First-principles data

With dielectric-dependent hybrid r²SCAN, we obtain for Ga₂AsP (P4̄m2) a calculated band gap with spin-orbit coupling of 1.87 eV. Experimentally, GaP0.5As0.5 (alloy, F-43m) has a band gap of 2.05 eV.
With dielectric-dependent hybrid r²SCAN, we obtain for gallium sesquioxide (R3̄c) a calculated band gap with spin-orbit coupling of 5.87 eV. When it is measured, the band gap is 5.1 eV (α, corundum).
With dielectric-dependent hybrid r²SCAN, we obtain for aluminium arsenide (F4̄3m) a calculated band gap with spin-orbit coupling of 2.27 eV. Experiment gives it a band gap of 2.15 eV (300 K).
With dielectric-dependent hybrid r²SCAN, we obtain for silver gallium ditelluride (I4̄2d) a calculated band gap with spin-orbit coupling of 1.18 eV. Experiment gives it a band gap of 1.35 eV (chalcopyrite).